Computed values

| Formula | Space group | System | Theory | Result |
|---|---|---|---|---|
| orthorhombic CoPt$_2$Cu$_3$ intermetallic | No. 47 | +1% biaxial strain in the (001) plane | WC | D(E) averaged from about 0.2 eV below to about 0.2 eV above E$_F$ 0.715 states/eV per atom; spin polarization near the Fermi level -48.95 %; maximum spin magnetic moment on a single atom 1.891 Bohr magnetons |
| hexagonal TaP$_2$ (tantalum phosphide) | No. 191 | - | SCAN | heat of formation 0.4 eV per atom |
| orthorhombic TiVPt$_{14}$ intermetallic | No. 44 | - | r2SCAN | density 19.34 g/cm^3; mean NN distance 2.744 Å; unit-cell parameter a 5.507 Å; cell parameter along the b axis 9.233 Å; unit cell dimension c 9.559 Å; mean distance between the titanium site and the 12 closest atoms 2.777 Å |
| trigonal Hf$_5$S$_6$Te$_4$ | No. 156 | +2.25% biaxial strain in the (0001) plane | rev-vdW-DF2 | calculated E$_{gap}$ 0.0 eV |
| orthorhombic In$_2$AsSb | No. 46 | - | PET-OMat-S (machine-learned potential) | heat of formation -0.2 eV per atom |
| monoclinic HfW$_2$TaC$_4$ (hafnium tungsten tantalum carbide) | No. 12 | - | PBEsol | heat of formation -0.4 eV per atom |
| orthorhombic AsTaO$_4$ | No. 36 | - | BEEF-vdW | effective mass of electrons 2.41 m₀ |
| rhombohedral CsFeF$_6$ (cesium iron fluoride) | No. 148 | - | r2SCAN | bulk modulus K 17 GPa |
| tetragonal Co$_7$Ga intermetallic | No. 139 | - | HSEsol | calculated E$_{gap}$ 0.0 eV |
| tetragonal La$_2$PdPtGe$_2$N$_2$ | No. 115 | -1.6% uniaxial strain along [110] | PBEsol | D(E) averaged from about 0.2 eV below to about 0.2 eV above E$_F$ 0.374 states/eV per atom; strain energy E$_s$ 2.207 meV atom⁻¹; tension-positive uniaxial stress -2.709 GPa |
| SnGeCSi5 | P222 | +1.5% uniaxial strain along [001] | TASK | D(E) averaged from about 0.2 eV below to about 0.2 eV above E$_F$ 0.071 states/eV per atom |
| hexagonal YAgO$_2$ (yttrium silver oxide) | No. 194 | - | mBJ | effective mass of electrons 0.69 m₀ |